Simulation summary

We ran r²SCAN + spin-orbit coupling on CsHS2O6F2 [C2/c] and found that its valence-band spin splitting Δv is 0.00 meV, its valence-band spin-splitting strength αv is 0.00 eV Å, its CB spin splitting is 0.00 meV and its CB spin-splitting coefficient α is 0.00 eV Å.
We ran r²SCAN on MgZr2TiN [P4/mmm] and found that its reflectivity at 450 nm is 50 %, its reflectivity at 550 nm is 49 %, its reflectivity at 633 nm is 49 % and its reflectivity at 650 nm is 50 %.
When RbCaInCl4 [I4mm] is calculated with r²SCAN+rVV10, the occupied Cl 3p band center relative to the valence band maximum is -1.82 eV.
We ran r²SCAN on Rb2Li2PuO4 [C2/m] and found that its modulus of the Pu atomic spin moment with SO coupling is 3.37 μ_B.
When C11H13BrO2Se [Cc] is calculated with r²SCAN+rVV10, the C–H nearest-neighbor distance is 1.08 angstrom, the C–O nearest-neighbor distance is 1.36 angstrom, the nearest-neighbour spacing d(C–C) is 1.39 angstrom, the C–Se nearest-neighbor distance is 1.91 angstrom and the C–Br nearest-neighbor distance is 2.00 angstrom.
We ran r²SCAN+rVV10 on Cs2PbMgI6 [Fm-3m] and found that its I NQR frequency ν_NQR (highest line) is 154 MHz.
We ran HSE06 on Ba3Ti2MoO9 [C2/m] and found that its theoretical bandgap is 0.76 eV.
When ZrFe10B3 [Fm-3m] is calculated with r²SCAN, the Fe–B nearest-neighbor distance is 2.13 angstrom and the Zr–Fe nearest-neighbor distance is 2.57 angstrom.